Relaxed structures from a DFT study of Mg on Si's site in SiC (P63mc)

They can include metastable forms and reference structures, such as a clean host or a free molecule. Learned potentials proposed many of the starting structures, and made any amorphous part.

A periodic cell (C48MgSi47, charge +1, net moment 3 μB), relaxed in HSE06:
96
Lattice="0 0 10.0772 9.2335 5.3309 0 0 10.6619 0" pbc="T T T"
Si 1.548 2.713 0.015
Si 4.616 2.665 0.001
Si -0.001 5.335 0.001
Si 3.08 5.335 0.007
Si 6.118 5.322 0.011
Si 1.573 7.971 0.013
Si 4.62 7.993 -0.001
Si 7.689 8.036 0.011
Si 3.123 10.644 0.013
Si 6.161 10.659 0.006
Si 7.668 13.298 0.012
C 1.54 2.671 1.894
C 4.615 2.665 1.886
C 0 5.333 1.886
C 3.076 5.332 1.889
C 6.147 5.33 1.893
C 1.544 7.994 1.893
C 4.618 7.996 1.885
C 7.693 8.002 1.892
C 3.084 10.658 1.892
C 6.156 10.662 1.887
C 7.691 13.323 1.894
C 9.231 5.33 2.102
Si 4.606 4.438 2.523
Si 7.662 4.426 2.539
Si 1.538 4.452 2.524
Si 0 7.105 2.522
Si 3.084 7.104 2.523
Si 6.151 7.11 2.522
Si 9.231 7.14 2.539
Si 1.566 9.758 2.538
Si 4.625 9.769 2.523
Si 7.693 9.781 2.522
Si 3.079 12.438 2.52
Si 6.147 12.434 2.522
C 3.075 1.776 4.412
C 1.537 4.448 4.413
C 4.611 4.439 4.411
C 7.683 4.437 4.436
C 0 7.11 4.413
C 3.082 7.105 4.411
C 6.154 7.108 4.413
C 9.231 7.117 4.436
C 1.544 9.769 4.435
C 4.622 9.77 4.41
C 7.694 9.779 4.411
C 6.151 12.438 4.41
Si 1.543 2.675 5.031
Si 4.615 2.664 5.035
Si -0.001 5.334 5.037
Si 3.077 5.332 5.035
Si 6.143 5.332 5.036
Si 9.231 5.33 5.037
Si 1.546 7.988 5.034
Si 4.617 7.996 5.037
Si 7.688 8.007 5.034
Si 3.09 10.66 5.029
Si 6.156 10.663 5.034
Si 7.689 13.318 5.036
C 1.538 2.678 6.915
C 4.615 2.664 6.924
C 0.001 5.334 6.926
C 3.078 5.327 6.921
C 6.143 5.325 6.918
C 1.55 7.989 6.916
C 4.618 7.995 6.926
C 7.692 8.01 6.916
C 3.089 10.657 6.912
C 6.156 10.664 6.92
C 7.685 13.321 6.918
C 9.231 5.332 6.956
Si 1.565 0.904 7.515
Si 7.666 6.237 7.528
Si 0.002 8.855 7.525
Si 3.083 8.884 7.55
Si -0.001 3.559 7.55
Si 3.081 3.556 7.552
Si 6.153 3.551 7.551
Si 1.543 6.215 7.552
Si 4.609 6.22 7.554
Si 6.151 8.892 7.552
Si 7.693 11.545 7.553
Si 4.622 11.55 7.551
C 1.752 1.011 9.374
C 0.001 3.558 9.449
C 3.091 3.569 9.449
C 1.545 6.203 9.448
C 4.594 6.223 9.449
C 7.5 6.336 9.383
C 0.005 8.651 9.38
C 3.083 8.882 9.448
C 6.144 8.899 9.448
C 7.688 11.528 9.449
C 4.635 11.554 9.447
C 6.157 3.554 9.45
Mg 0.002 10.661 10.026

A periodic cell (C48MgSi47, net moment 2 μB), relaxed in DD-RSH-CAM:
96
Lattice="0 0 10.0772 9.2335 5.3309 0 0 10.6619 0" pbc="T T T"
Si 3.083 5.337 0.005
Si 6.118 5.325 0.004
Si 1.563 7.986 0.003
Si 7.698 8.025 0.003
Si 6.162 10.662 0.004
Si 7.674 13.295 0.002
C 1.542 2.669 1.883
C 4.614 2.664 1.885
C 0.002 5.332 1.885
C 3.076 5.334 1.89
C 6.146 5.329 1.892
C 1.542 7.995 1.89
C 4.618 7.997 1.886
C 7.695 8.001 1.89
C 3.082 10.663 1.883
C 6.157 10.659 1.89
C 7.688 13.32 1.891
C 9.22 5.323 2.115
Si 0.002 1.806 2.532
Si 3.075 1.775 2.517
Si 1.539 4.443 2.517
Si 4.607 4.437 2.52
Si 7.661 4.423 2.542
Si 3.081 7.106 2.521
Si 6.153 7.108 2.518
Si 1.564 9.761 2.534
Si 4.617 9.774 2.516
Si 7.694 9.779 2.52
Si 6.146 12.433 2.519
Si 9.232 12.437 2.518
C -0.001 1.786 4.434
C 3.075 1.776 4.411
C 1.538 4.447 4.409
C 4.608 4.438 4.411
C 7.679 4.434 4.44
C 3.082 7.106 4.411
C 6.155 7.107 4.412
C 1.547 9.768 4.435
C 4.62 9.771 4.408
C 7.695 9.778 4.411
C 6.147 12.434 4.41
C 9.232 12.439 4.412
Si 1.544 2.674 5.039
Si 4.612 2.662 5.038
Si 0.002 5.332 5.037
Si 3.076 5.332 5.036
Si 6.141 5.329 5.036
Si 9.232 5.33 5.042
Si 1.543 7.99 5.036
Si 4.618 7.998 5.038
Si 7.691 8.004 5.035
Si 3.088 10.662 5.039
Si 6.155 10.66 5.036
Si 7.686 13.316 5.037
C 0.005 0.003 6.947
C 1.541 2.678 6.914
C 4.612 2.664 6.926
C 0.002 5.333 6.925
C 3.078 5.333 6.922
C 6.141 5.325 6.917
C 1.546 7.993 6.918
C 4.619 7.997 6.925
C 7.695 8.005 6.917
C 3.089 10.658 6.915
C 6.158 10.662 6.921
C 7.682 13.319 6.917
Si 7.673 6.226 7.533
Si 9.228 14.194 7.538
Si 1.571 0.908 7.568
Si 0.005 3.554 7.554
Si 3.079 3.559 7.561
Si 6.151 3.551 7.553
Si 1.542 6.219 7.556
Si 4.611 6.223 7.558
Si 3.08 8.889 7.554
Si 6.156 8.888 7.556
Si 4.622 11.548 7.561
Si 7.695 11.545 7.558
C 1.708 0.987 9.389
C 0.012 3.553 9.45
C 1.547 6.21 9.45
C 7.494 6.323 9.384
C 6.149 8.897 9.45
C 9.222 13.995 9.387
C 6.156 14.215 9.449
C 3.098 3.589 9.454
C 4.593 6.233 9.452
C 3.083 8.895 9.45
C 4.655 11.55 9.453
C 7.693 11.521 9.452
Mg 0.033 10.679 10.021
Si 1.574 2.669 10.058
Si 4.616 2.665 10.071
Si 0.005 5.328 10.073
Si 4.616 8.003 10.074
Si 3.097 10.69 10.058

A periodic cell (C48MgSi47, charge -1, net moment 1 μB), relaxed in DD-RSH-CAM with forces of up to 0.19 eV/Å left:
96
Lattice="0 0 10.0772 9.2335 5.3309 0 0 10.6619 0" pbc="T T T"
Si 3.083 5.332 0.007
Si 6.125 5.314 0.009
Si 4.613 8 -0.001
Si 7.703 8.029 0.014
Si 6.162 10.662 0.007
C 1.54 2.668 1.891
C 4.614 2.665 1.888
C 0.001 5.334 1.889
C 3.077 5.334 1.894
C 6.152 5.328 1.894
C 1.538 8.001 1.889
C 4.617 7.998 1.888
C 7.699 8.001 1.897
C 3.076 10.664 1.889
C 6.155 10.661 1.894
C 7.692 13.327 1.889
C 9.224 5.338 2.067
Si 0.003 1.76 2.542
Si 3.071 1.774 2.517
Si 1.536 4.44 2.517
Si 4.612 4.44 2.52
Si 7.709 4.45 2.537
Si 3.073 7.113 2.517
Si 6.157 7.107 2.514
Si 1.519 9.787 2.535
Si 4.61 9.776 2.516
Si 7.695 9.777 2.521
Si 6.154 12.442 2.517
Si 9.231 12.446 2.516
C 0 1.8 4.44
C 3.072 1.776 4.416
C 4.606 4.438 4.413
C 7.674 4.431 4.438
C 1.537 4.451 4.412
C 3.082 7.107 4.411
C 6.158 7.106 4.412
C 1.555 9.765 4.436
C 4.621 9.77 4.411
C 7.695 9.782 4.414
C 6.146 12.435 4.41
C 9.231 12.444 4.415
Si 0.001 0.001 5.033
Si 1.537 2.676 5.044
Si 4.61 2.661 5.04
Si 0.001 5.339 5.04
Si 3.075 5.334 5.037
Si 6.147 5.322 5.033
Si 1.546 7.997 5.041
Si 4.62 7.996 5.036
Si 7.699 8.007 5.036
Si 3.083 10.657 5.042
Si 6.154 10.663 5.037
Si 7.683 13.324 5.04
C 1.543 2.681 6.918
C 4.613 2.663 6.93
C 0.001 5.334 6.93
C 3.079 5.334 6.926
C 6.141 5.325 6.913
C 1.545 7.99 6.917
C 4.619 7.996 6.927
C 7.692 8.008 6.916
C 0.005 10.66 6.94
C 3.089 10.658 6.917
C 6.156 10.659 6.926
C 7.682 13.317 6.914
Si 7.678 6.223 7.521
Si 1.566 0.907 7.57
Si 0.005 3.554 7.556
Si 3.079 3.558 7.567
Si 1.542 6.223 7.564
Si 4.616 6.22 7.56
Si 3.075 8.888 7.557
Si 6.157 8.885 7.56
Si 4.619 11.546 7.565
Si 7.694 11.549 7.566
Si 6.156 14.213 7.555
Si 9.227 14.19 7.559
C 1.705 0.993 9.382
C 7.486 6.333 9.365
C 9.22 14.028 9.378
C 0.012 3.557 9.453
C 3.099 3.584 9.46
C 1.555 6.206 9.457
C 4.598 6.228 9.456
C 3.079 8.889 9.452
C 6.148 8.894 9.455
C 4.649 11.544 9.458
C 7.686 11.521 9.46
C 6.157 14.208 9.451
Si 1.571 2.663 10.065
Si 0.005 5.333 10.075
Si 1.533 7.992 10.069
Mg 0.046 10.66 10.075
Si 3.083 10.685 10.063
Si 4.618 13.323 10.074
Si 7.703 13.307 10.067

A periodic cell (C48MgSi47, charge -2), relaxed in DD-RSH-CAM with forces of up to 0.10 eV/Å left:
96
Lattice="0 0 10.0772 9.2335 5.3309 0 0 10.6619 0" pbc="T T T"
Si 3.079 5.332 0.002
Si 6.157 10.662 0.002
C 1.537 2.666 1.886
C 4.616 2.665 1.885
C 0 5.331 1.886
C 3.077 5.331 1.892
C 6.154 5.33 1.886
C 1.54 7.996 1.885
C 4.617 7.997 1.886
C 7.695 7.998 1.885
C 3.077 10.66 1.886
C 6.155 10.661 1.892
C 7.692 13.328 1.886
C 9.232 5.331 2.065
Si 3.071 1.773 2.512
Si 1.537 4.438 2.513
Si 4.619 4.443 2.513
Si 7.709 4.452 2.531
Si 3.074 7.11 2.512
Si 6.16 7.105 2.512
Si 9.231 7.089 2.532
Si 1.52 9.782 2.531
Si 4.612 9.774 2.513
Si 7.694 9.769 2.513
Si 6.157 12.441 2.513
Si 9.232 12.445 2.512
C 3.073 1.775 4.413
C 1.538 4.45 4.408
C 4.61 4.438 4.408
C 7.674 4.431 4.436
C -0.001 7.112 4.412
C 3.085 7.105 4.408
C 6.159 7.106 4.412
C 9.232 7.13 4.436
C 1.557 9.762 4.435
C 4.622 9.769 4.408
C 7.695 9.781 4.409
C 6.148 12.436 4.408
Si -0.001 0 5.039
Si 1.535 2.674 5.042
Si 4.612 2.663 5.039
Si 0.001 5.337 5.039
Si 3.079 5.332 5.037
Si 6.15 5.324 5.042
Si 1.548 7.995 5.042
Si 4.622 7.994 5.039
Si 7.698 8.005 5.043
Si 3.083 10.654 5.042
Si 6.156 10.662 5.037
Si 7.686 13.326 5.042
C 0 0 6.935
C 1.541 2.678 6.916
C 4.614 2.664 6.928
C 0.001 5.335 6.927
C 3.079 5.33 6.923
C 6.143 5.327 6.915
C 1.549 7.987 6.915
C 4.62 7.995 6.927
C 7.691 8.01 6.916
C 3.09 10.657 6.915
C 6.156 10.663 6.923
C 7.685 13.319 6.915
Si 1.558 0.899 7.57
Si 0 3.552 7.558
Si 3.077 3.555 7.569
Si 6.159 3.556 7.558
Si 1.543 6.22 7.569
Si 4.617 6.218 7.569
Si 7.678 6.231 7.57
Si 0.001 8.864 7.57
Si 3.076 8.886 7.558
Si 6.158 8.887 7.568
Si 4.618 11.548 7.569
Si 7.694 11.552 7.569
C 1.708 0.986 9.382
C 7.53 6.317 9.382
C 0.003 8.694 9.382
C 0 3.551 9.451
C 3.098 3.58 9.46
C 6.161 3.557 9.451
C 1.554 6.189 9.46
C 4.587 6.224 9.46
C 3.076 8.887 9.451
C 6.136 8.913 9.459
C 7.684 11.523 9.46
C 4.651 11.554 9.46
Mg 0.002 0.002 10.051
Si 1.559 2.658 10.059
Si 4.622 2.669 10.069
Si 0 5.325 10.069
Si 6.154 5.353 10.059
Si 1.523 7.982 10.058
Si 4.611 8 10.069
Si 7.674 7.99 10.058
Si 3.082 10.684 10.059
Si 7.713 13.315 10.059

A periodic cell (C48MgSi47, charge -1, net moment 1 μB), relaxed in DD-RSH-CAM:
96
Lattice="0 0 10.0772 9.2335 5.3309 0 0 10.6619 0" pbc="T T T"
Si 1.536 2.709 0.017
Si 3.071 5.33 0.004
Si 3.113 10.636 0.017
Si 6.152 10.657 0.004
C 1.534 2.669 1.898
C 4.616 2.666 1.887
C 3.076 5.33 1.892
C 6.157 5.33 1.884
C 1.539 7.997 1.888
C 4.616 7.994 1.887
C 7.694 7.997 1.888
C 3.078 10.656 1.898
C 6.154 10.662 1.892
C 9.231 10.663 1.888
C 7.695 13.33 1.884
C 0.014 0.008 2.059
Si 3.075 1.776 2.517
Si 1.535 4.446 2.522
Si 4.619 4.444 2.514
Si 7.711 4.453 2.53
Si 3.073 7.11 2.516
Si 6.158 7.104 2.515
Si 9.228 7.092 2.542
Si 1.522 9.777 2.543
Si 4.619 9.769 2.522
Si 7.693 9.77 2.516
Si 6.158 12.442 2.514
Si 9.231 12.444 2.516
C 3.072 1.774 4.414
C 4.609 4.438 4.408
C 7.676 4.433 4.433
C 1.536 4.451 4.415
C 3.082 7.105 4.41
C 6.157 7.106 4.413
C 9.23 7.128 4.442
C 1.555 9.761 4.442
C 4.623 9.768 4.415
C 7.693 9.78 4.41
C 6.148 12.436 4.408
C 9.232 12.442 4.414
Si 1.534 2.675 5.036
Si 4.614 2.664 5.034
Si 3.079 5.333 5.036
Si 6.148 5.325 5.039
Si 9.23 5.329 5.035
Si 1.547 7.991 5.043
Si 4.62 7.99 5.039
Si 7.694 8.006 5.042
Si 3.083 10.653 5.036
Si 6.157 10.663 5.036
Si 9.23 10.669 5.039
Si 7.686 13.325 5.039
C 1.538 2.679 6.918
C 4.614 2.665 6.924
C 3.076 5.327 6.923
C 6.141 5.326 6.913
C 9.221 5.325 6.944
C 1.548 7.983 6.917
C 4.617 7.994 6.928
C 7.687 8.011 6.915
C 3.09 10.655 6.918
C 6.151 10.662 6.923
C 9.231 10.663 6.928
C 7.683 13.318 6.914
Si 1.548 0.894 7.512
Si 3.08 3.555 7.558
Si 6.159 3.556 7.556
Si 1.539 6.215 7.565
Si 4.614 6.216 7.564
Si 7.664 6.238 7.567
Si 0.001 8.849 7.567
Si 3.075 8.878 7.556
Si 6.152 8.888 7.566
Si 9.225 8.886 7.556
Si 7.69 11.55 7.563
Si 4.619 11.552 7.558
C 1.762 1.018 9.365
C 7.537 6.324 9.38
C 0.011 8.695 9.38
C 3.092 3.562 9.453
C 6.161 3.558 9.45
C 1.548 6.182 9.458
C 4.581 6.216 9.456
C 3.071 8.874 9.452
C 6.128 8.912 9.458
C 9.22 8.884 9.452
C 7.674 11.523 9.456
C 4.629 11.56 9.453
Si 4.625 2.672 10.076
Si 6.152 5.353 10.059
Si 1.52 7.969 10.064
Si 4.611 7.99 10.073
Si 7.662 7.993 10.064
Si 9.225 10.659 10.073
Si 7.711 13.315 10.059
Mg 9.197 15.97 10.06

A periodic cell (C48MgSi47, charge +2), relaxed in DD-RSH-CAM with forces of up to 0.15 eV/Å left:
96
Lattice="0 0 10.0772 9.2335 5.3309 0 0 10.6619 0" pbc="T T T"
Si 4.62 2.674 0.006
Si 0.007 5.344 0.006
Si 3.092 5.346 0.017
Si 6.119 5.324 0.017
Si 1.579 8.007 0.019
Si 4.626 8.006 0.006
Si 7.718 8.039 0.02
Si 6.169 10.674 0.017
Si 7.671 13.304 0.014
C 1.554 2.688 1.893
C 4.616 2.673 1.888
C 0.006 5.347 1.888
C 3.082 5.345 1.891
C 6.146 5.337 1.896
C 1.55 8.004 1.898
C 4.626 8.006 1.888
C 7.698 8.016 1.898
C 3.097 10.674 1.893
C 6.162 10.671 1.891
C 7.69 13.328 1.894
C 0.006 0.014 2.187
Si 0.013 1.843 2.531
Si 3.083 1.788 2.525
Si 4.606 4.444 2.528
Si 7.651 4.426 2.537
Si 1.542 4.465 2.526
Si 0.002 7.118 2.524
Si 3.092 7.114 2.528
Si 6.158 7.117 2.523
Si 1.595 9.766 2.532
Si 4.631 9.778 2.526
Si 7.699 9.797 2.528
Si 6.145 12.443 2.527
C 3.078 1.785 4.418
C 4.608 4.445 4.412
C 7.69 4.448 4.445
C 1.537 4.455 4.413
C 3.083 7.111 4.413
C 6.153 7.116 4.413
C 4.62 9.778 4.414
C 7.694 9.789 4.413
C 6.147 12.443 4.412
C 9.232 12.445 4.414
C 0.002 1.789 4.454
C 1.543 9.781 4.454
Si 1.555 2.686 5.038
Si 4.615 2.672 5.043
Si 0 5.338 5.04
Si 3.075 5.337 5.038
Si 6.133 5.34 5.031
Si 1.543 7.987 5.032
Si 4.614 8.005 5.039
Si 7.681 8.018 5.031
Si 3.095 10.678 5.038
Si 6.153 10.669 5.038
Si 7.684 13.315 5.032
Si 9.232 5.338 5.05
C 1.533 2.677 6.93
C 4.609 2.669 6.931
C 3.072 5.337 6.923
C 6.134 5.327 6.913
C 1.545 7.998 6.917
C 4.613 8.001 6.925
C 7.692 8.013 6.917
C 3.077 10.662 6.931
C 6.151 10.666 6.923
C 9.229 10.67 6.926
C 7.673 13.323 6.913
C 9.231 5.337 6.964
Si 7.649 6.234 7.533
Si 9.214 14.181 7.536
Si 1.553 0.907 7.565
Si 3.076 3.565 7.561
Si 6.144 3.554 7.551
Si 1.532 6.221 7.551
Si 4.601 6.228 7.552
Si 3.076 8.89 7.555
Si 6.145 8.891 7.55
Si 9.231 8.895 7.553
Si 7.687 11.544 7.553
Si 4.618 11.555 7.561
C 1.718 1 9.412
C 6.152 3.557 9.447
C 1.537 6.227 9.443
C 4.59 6.244 9.446
C 7.47 6.338 9.386
C 6.151 8.893 9.443
C 7.692 11.521 9.447
C 9.218 13.979 9.385
C 0.013 3.564 9.451
C 3.096 3.598 9.454
C 3.087 8.901 9.453
C 4.652 11.554 9.454
Mg 0.023 0.015 10.022
Si 1.576 2.697 10.074
Si 3.117 10.685 10.075

A periodic cell (C48MgSi47, charge +2, net moment 2 μB), relaxed in DD-RSH-CAM:
96
Lattice="0 0 10.0772 9.2335 5.3309 0 0 10.6619 0" pbc="T T T"
Si 1.553 2.721 0.02
Si 4.621 2.675 0.006
Si 0.002 5.343 0.006
Si 3.084 5.346 0.012
Si 6.118 5.33 0.019
Si 1.579 7.982 0.021
Si 4.622 8.003 0.006
Si 7.695 8.048 0.02
Si 3.126 10.655 0.021
Si 6.165 10.67 0.013
Si 7.669 13.305 0.019
C 1.542 2.68 1.896
C 4.616 2.673 1.887
C 0.001 5.341 1.889
C 3.078 5.337 1.891
C 6.15 5.338 1.897
C 1.546 7.999 1.898
C 4.619 8.003 1.889
C 7.694 8.013 1.897
C 3.085 10.668 1.896
C 6.154 10.671 1.891
C 7.691 13.33 1.897
C 0.001 0.009 2.109
Si 0.002 1.821 2.542
Si 3.083 1.788 2.526
Si 4.613 4.448 2.527
Si 7.668 4.435 2.544
Si 1.542 4.461 2.528
Si 0.004 7.114 2.526
Si 3.089 7.111 2.528
Si 6.156 7.119 2.526
Si 1.571 9.765 2.543
Si 4.627 9.778 2.528
Si 7.696 9.793 2.528
Si 6.151 12.445 2.527
C -0.001 1.793 4.438
C 3.077 1.785 4.414
C 4.612 4.447 4.413
C 7.687 4.446 4.439
C 1.538 4.455 4.413
C 0 7.114 4.415
C 3.083 7.112 4.413
C 6.153 7.117 4.415
C 1.546 9.777 4.438
C 4.62 9.779 4.413
C 7.693 9.788 4.414
C 6.15 12.445 4.413
Si 1.541 2.681 5.039
Si 4.611 2.671 5.043
Si 3.073 5.336 5.041
Si 6.14 5.338 5.038
Si 9.23 5.338 5.048
Si 1.54 7.993 5.037
Si 4.612 8.004 5.043
Si 7.684 8.012 5.037
Si 3.085 10.669 5.038
Si 6.15 10.669 5.041
Si 9.229 10.667 5.043
Si 7.685 13.323 5.038
C 1.54 2.685 6.918
C 4.616 2.673 6.928
C -0.001 5.34 6.928
C 3.078 5.338 6.923
C 6.144 5.334 6.917
C 1.55 7.996 6.917
C 4.617 8.003 6.928
C 7.693 8.018 6.917
C 3.088 10.664 6.918
C 6.155 10.67 6.924
C 7.685 13.327 6.918
C -0.001 0.007 6.964
Si 1.561 0.91 7.527
Si 7.662 6.243 7.532
Si 9.23 14.189 7.532
Si 3.077 3.564 7.559
Si 6.151 3.559 7.557
Si 1.536 6.22 7.558
Si 4.607 6.227 7.56
Si 3.077 8.89 7.558
Si 6.147 8.895 7.558
Si 9.23 8.894 7.557
Si 4.618 11.557 7.558
Si 7.689 11.55 7.56
C 1.75 1.017 9.382
C 1.544 6.213 9.45
C 7.492 6.349 9.385
C 0.004 8.655 9.385
C 6.144 8.905 9.45
C 0.004 3.566 9.452
C 3.091 3.578 9.451
C 6.159 3.562 9.451
C 4.594 6.234 9.451
C 3.084 8.892 9.453
C 7.689 11.534 9.451
C 4.634 11.561 9.451
Mg 0.004 0.009 10.032

A periodic cell (C48MgSi47, charge +1, net moment 1 μB), relaxed in DD-RSH-CAM with forces of up to 0.10 eV/Å left:
96
Lattice="0 0 10.0772 9.2335 5.3309 0 0 10.6619 0" pbc="T T T"
Si 1.55 2.696 0.013
Si 0.003 5.335 0.002
Si 3.076 5.329 0.009
Si 6.1 5.313 0.017
Si 1.578 7.974 0.013
Si 4.62 7.995 -0.001
Si 7.693 8.054 0.018
Si 3.117 10.657 0.006
Si 6.162 10.667 0.006
Si 4.616 13.323 0.002
Si 7.667 13.298 0.016
C 1.544 2.671 1.896
C 0.003 5.333 1.887
C 3.079 5.331 1.889
C 6.15 5.328 1.894
C 1.546 7.996 1.894
C 4.62 7.997 1.884
C 7.699 8.002 1.894
C 3.087 10.661 1.891
C 6.159 10.663 1.887
C 4.617 13.326 1.887
C 7.693 13.322 1.896
C 0.005 10.661 2.094
Si 0.005 1.806 2.539
Si 1.54 4.449 2.526
Si 4.607 4.436 2.524
Si 0.004 7.105 2.522
Si 3.085 7.103 2.522
Si 6.154 7.111 2.518
Si 1.567 9.762 2.54
Si 4.625 9.771 2.521
Si 7.695 9.783 2.523
Si 3.081 12.437 2.524
Si 6.148 12.433 2.524
Si 7.669 15.088 2.536
C 0.001 1.786 4.436
C 1.539 4.446 4.415
C 4.611 4.436 4.411
C 7.686 4.437 4.433
C 0.002 7.11 4.414
C 3.084 7.104 4.41
C 6.157 7.107 4.41
C 1.549 9.768 4.438
C 4.623 9.77 4.41
C 7.696 9.781 4.41
C 3.076 12.437 4.416
C 6.152 12.438 4.412
Si 0.001 0 5.035
Si 1.545 2.673 5.038
Si 0.002 5.333 5.037
Si 3.078 5.33 5.035
Si 6.142 5.329 5.027
Si 1.549 7.989 5.034
Si 4.619 7.997 5.034
Si 7.691 8.009 5.027
Si 3.091 10.66 5.036
Si 6.157 10.663 5.034
Si 4.615 13.324 5.038
Si 7.691 13.318 5.034
C 1.538 2.674 6.923
C 4.615 2.663 6.927
C 0.001 5.333 6.926
C 3.078 5.328 6.922
C 6.138 5.323 6.909
C 1.551 7.988 6.917
C 4.62 7.994 6.923
C 7.691 8.014 6.909
C 3.087 10.656 6.919
C 6.156 10.663 6.921
C 7.685 13.321 6.919
C 9.228 5.333 6.957
Si 6.152 3.551 7.55
Si 7.657 6.24 7.504
Si 0.004 8.855 7.521
Si 6.152 8.891 7.549
Si 1.564 11.559 7.535
Si 0 3.558 7.551
Si 3.081 3.555 7.556
Si 1.543 6.215 7.553
Si 4.609 6.22 7.55
Si 3.085 8.883 7.551
Si 4.622 11.549 7.554
Si 7.694 11.544 7.553
C 1.546 6.203 9.449
C 4.59 6.226 9.447
C 7.449 6.359 9.36
C 0.005 8.651 9.379
C 3.086 8.886 9.449
C 6.143 8.899 9.445
C 7.694 11.53 9.449
C 4.642 11.552 9.45
C 1.724 11.652 9.392
C 0.006 3.558 9.451
C 3.091 3.564 9.451
C 6.158 14.215 9.45
Mg 9.208 5.348 10.021

A periodic cell (C48MgSi47, charge +1, net moment 3 μB), relaxed in DD-RSH-CAM:
96
Lattice="0 0 10.0772 9.2335 5.3309 0 0 10.6619 0" pbc="T T T"
Si 1.548 2.712 0.015
Si 4.616 2.665 0.001
Si -0.001 5.335 0.001
Si 3.08 5.335 0.007
Si 6.118 5.322 0.011
Si 1.574 7.971 0.013
Si 4.62 7.993 -0.001
Si 7.689 8.037 0.011
Si 3.123 10.644 0.013
Si 6.161 10.66 0.005
Si 7.668 13.298 0.012
C 1.54 2.671 1.894
C 4.615 2.665 1.886
C 0 5.334 1.886
C 3.076 5.331 1.889
C 6.147 5.33 1.893
C 1.544 7.994 1.893
C 4.618 7.996 1.885
C 7.693 8.002 1.892
C 3.084 10.659 1.891
C 6.156 10.662 1.887
C 7.691 13.323 1.894
C 9.231 5.33 2.102
Si 4.606 4.438 2.523
Si 7.662 4.426 2.539
Si 1.537 4.451 2.524
Si 0 7.105 2.522
Si 3.084 7.103 2.523
Si 6.152 7.11 2.521
Si 9.231 7.14 2.539
Si 1.566 9.758 2.538
Si 4.625 9.769 2.523
Si 7.693 9.781 2.522
Si 3.079 12.438 2.52
Si 6.146 12.434 2.522
C 3.075 1.776 4.412
C 1.537 4.448 4.413
C 4.611 4.439 4.412
C 7.683 4.437 4.436
C 0 7.11 4.413
C 3.082 7.105 4.411
C 6.154 7.108 4.413
C 9.231 7.117 4.436
C 1.545 9.769 4.435
C 4.622 9.77 4.411
C 7.694 9.779 4.411
C 6.151 12.438 4.411
Si 1.543 2.675 5.031
Si 4.615 2.664 5.035
Si -0.001 5.334 5.037
Si 3.077 5.332 5.035
Si 6.143 5.332 5.036
Si 9.231 5.33 5.036
Si 1.546 7.988 5.034
Si 4.617 7.996 5.037
Si 7.688 8.007 5.034
Si 3.09 10.66 5.029
Si 6.156 10.663 5.034
Si 7.689 13.318 5.036
C 1.538 2.678 6.915
C 4.615 2.664 6.924
C 0.001 5.334 6.926
C 3.078 5.327 6.921
C 6.144 5.325 6.918
C 1.55 7.989 6.916
C 4.618 7.995 6.926
C 7.692 8.01 6.916
C 3.089 10.657 6.912
C 6.156 10.664 6.92
C 7.685 13.321 6.919
C 9.231 5.332 6.956
Si 1.565 0.903 7.516
Si 7.666 6.237 7.528
Si 0.003 8.855 7.524
Si 3.083 8.884 7.55
Si -0.001 3.559 7.55
Si 3.081 3.556 7.553
Si 6.153 3.551 7.551
Si 1.543 6.215 7.552
Si 4.61 6.22 7.554
Si 6.152 8.892 7.552
Si 7.693 11.545 7.553
Si 4.622 11.55 7.551
C 1.751 1.011 9.374
C 0.001 3.558 9.449
C 3.091 3.569 9.449
C 1.545 6.202 9.448
C 4.594 6.224 9.45
C 7.5 6.336 9.383
C 0.004 8.651 9.38
C 3.083 8.882 9.448
C 6.144 8.899 9.448
C 7.688 11.528 9.449
C 4.635 11.554 9.447
C 6.157 3.554 9.45
Mg 0.002 10.661 10.026
